DFT results

GaAuSe2 (I-42m) | DFT-PBE | density of electronic states g(E) within roughly 0.2 eV on either side of the Fermi level 0.196 states/eV per atom
FeBr2, sheet, +2% biaxial strain in its plane | DFT (LDA) | density of electronic states g(E) within roughly 0.2 eV on either side of the Fermi level 1.319 states/eV per atom | spin polarization ratio near the Fermi energy -100 % | maximum site-projected spin moment 3.326 μ_B
InS (Fm-3m) | WC | density of electronic states g(E) within roughly 0.2 eV on either side of the Fermi level 0.486 states/eV per atom | mean Fermi speed 7.903 10⁵ m/s
AlCdHg4Sr2 (R-3m), at the lattice parameters of Sr2Hg4CdIn | WC | density of electronic states g(E) within roughly 0.2 eV on either side of the Fermi level 0.470 states/eV per atom